Computed values

* B2 IrAl (space group Pm-3m): PW91 mean density of states in a window of roughly ±0.2 eV centred on E_F 0.255 states/eV per atom, Hill shear modulus 93.07 GPa, Hill-averaged Young's modulus 246.3 GPa, elastic stiffness coefficient c11 303.4 GPa, elastic stiffness coefficient c12 197.0 GPa, elastic stiffness coefficient c44 135.4 GPa
* CoNi2RhAl4 (space group Pmmm): DFT-PBEsol mean density of states in a window of roughly ±0.2 eV centred on E_F 0.512 states/eV per atom
* PtPdGeSi (space group Pm), -3% uniaxial strain along [100]: DFT-r2SCAN mean density of states in a window of roughly ±0.2 eV centred on E_F 0.235 states/eV per atom
* RuCrCN (space group P63mc), at 5 GPa: DFT-r2SCAN mean density of states in a window of roughly ±0.2 eV centred on E_F 0.655 states/eV per atom
* InNaO (space group P4/mmm): DFT-PBEsol mean density of states in a window of roughly ±0.2 eV centred on E_F 0.220 states/eV per atom, avg. Fermi velocity v_F 5.517 10⁵ m/s
* TiFePtNi (space group Pmmm): DFT (LDA) mean density of states in a window of roughly ±0.2 eV centred on E_F 0.640 states/eV per atom, avg. Fermi velocity v_F 2.939 10⁵ m/s, spin polarisation near the Fermi level -56.71 %, highest spin moment of any atom 1.678 Bohr magnetons
* Hf2ZrTiSi4 (space group Pm), +0.8% biaxial strain in the (010) plane: revPBE mean density of states in a window of roughly ±0.2 eV centred on E_F 0.273 states/eV per atom
* NiCdSb3 (space group I4mm), on the lattice of PtCdSb3: DFT-PBE (remark: doubtful) mean density of states in a window of roughly ±0.2 eV centred on E_F 0.593 states/eV per atom
* Ta3W4Ag (space group Pm): PW91 mean density of states in a window of roughly ±0.2 eV centred on E_F 0.721 states/eV per atom
* CuSn3 (space group C2/m): WC mean density of states in a window of roughly ±0.2 eV centred on E_F 0.424 states/eV per atom
* Pt2Zn3 (space group P63/mmc): DFT-PBEsol mean density of states in a window of roughly ±0.2 eV centred on E_F 0.345 states/eV per atom
* cubic ScN: DFT-PBE mean density of states in a window of roughly ±0.2 eV centred on E_F 0.021 states/eV per atom, Hill shear modulus 155.8 GPa, Hill-averaged Young's modulus 370.9 GPa, elastic stiffness coefficient c11 389.4 GPa, elastic stiffness coefficient c12 105.0 GPa, elastic stiffness coefficient c44 165.5 GPa
* Hf4N3 (space group I4/mmm), -0.5% biaxial strain in the (001) plane: DFT-r2SCAN mean density of states in a window of roughly ±0.2 eV centred on E_F 0.409 states/eV per atom, strain-induced change in total energy 0.999 meV per atom, average in-plane stress (σ_xx + σ_yy)/2 (tensile > 0) -2.475 GPa
* TiNiSi4 (space group R-3m): WC mean density of states in a window of roughly ±0.2 eV centred on E_F 0.360 states/eV per atom
* AuIn2 (space group P-3m1): DFT-PBE mean density of states in a window of roughly ±0.2 eV centred on E_F 0.369 states/eV per atom, avg. Fermi velocity v_F 10.94 10⁵ m/s, Hill shear modulus 12.40 GPa, Hill-averaged Young's modulus 34.12 GPa, elastic stiffness coefficient c11 52.08 GPa, elastic stiffness coefficient c12 32.21 GPa
* C40 VSi2 (space group P6222): DFT-PBEsol mean density of states in a window of roughly ±0.2 eV centred on E_F 0.584 states/eV per atom
* FeNiB2 (space group Imma), +3% biaxial strain in the (001) plane: DFT-PBEsol mean density of states in a window of roughly ±0.2 eV centred on E_F 0.462 states/eV per atom, spin polarisation near the Fermi level -47.78 %, highest spin moment of any atom 0.860 Bohr magnetons, strain-induced change in total energy 20.95 meV per atom, average in-plane stress (σ_xx + σ_yy)/2 (tensile > 0) 13.84 GPa
* TiVO4 (space group I-4m2): DFT (LDA) mean density of states in a window of roughly ±0.2 eV centred on E_F 0.564 states/eV per atom, spin polarisation near the Fermi level 86.07 %, highest spin moment of any atom 0.826 Bohr magnetons
* HfVPtTe6 (space group P3m1), +1.5% biaxial strain in the (0001) plane: PBE+D3(BJ) mean density of states in a window of roughly ±0.2 eV centred on E_F 0.519 states/eV per atom, spin polarisation near the Fermi level 52.67 %, highest spin moment of any atom 1.705 Bohr magnetons, strain-induced change in total energy 3.889 meV per atom, average in-plane stress (σ_xx + σ_yy)/2 (tensile > 0) 1.557 GPa
* Ti2ZrMoSi4 (space group Pm), -2% uniaxial strain along [001]: WC (remark: doubtful: the cell may not be fully relaxed) mean density of states in a window of roughly ±0.2 eV centred on E_F 0.595 states/eV per atom
* Ga2Al2N3As (space group Pm), +2% uniaxial strain along [100], other dimensions held: DFT-PBE mean density of states in a window of roughly ±0.2 eV centred on E_F 0.066 states/eV per atom
* ZrNb2 (space group I4/mmm): DFT-r2SCAN mean density of states in a window of roughly ±0.2 eV centred on E_F 1.380 states/eV per atom
* Pt3Zn2Al (space group P4/mmm): WC (remark: doubtful: the k-mesh, or the interpolation on it, may be too coarse) mean density of states in a window of roughly ±0.2 eV centred on E_F 0.235 states/eV per atom
* Fe2CoNiB2 (space group Fmm2): SCAN mean density of states in a window of roughly ±0.2 eV centred on E_F 0.540 states/eV per atom, spin polarisation near the Fermi level -41.25 %, highest spin moment of any atom 2.238 Bohr magnetons
* MoReS2Se2 (space group R3m): PBE+D3(BJ) mean density of states in a window of roughly ±0.2 eV centred on E_F 0.478 states/eV per atom
* TiNbO4 (space group P-4m2): DFT-PBEsol mean density of states in a window of roughly ±0.2 eV centred on E_F 0.704 states/eV per atom, spin polarisation near the Fermi level 84.00 %, highest spin moment of any atom 0.467 Bohr magnetons
* Cu3Au-type Pt3Sn, at 7.5 GPa: MS2 mean density of states in a window of roughly ±0.2 eV centred on E_F 0.299 states/eV per atom, avg. Fermi velocity v_F 3.292 10⁵ m/s
* TiMo6 (space group Fmmm): DFT-r2SCAN mean density of states in a window of roughly ±0.2 eV centred on E_F 0.678 states/eV per atom
* V6BiSb (space group P-6m2): rSCAN mean density of states in a window of roughly ±0.2 eV centred on E_F 0.789 states/eV per atom
* La2TiRuO6 (space group P4/mmm): SCAN mean density of states in a window of roughly ±0.2 eV centred on E_F 0.257 states/eV per atom
* MnRuCo2Pb2 (space group P-3m1), +1.5% uniaxial strain along [1-100], other dimensions held: DFT-r2SCAN mean density of states in a window of roughly ±0.2 eV centred on E_F 0.491 states/eV per atom, spin polarisation near the Fermi level 7.85 %, highest spin moment of any atom 3.781 Bohr magnetons
* InGa3N3Sb (space group P3m1): DFT-r2SCAN mean density of states in a window of roughly ±0.2 eV centred on E_F 0.120 states/eV per atom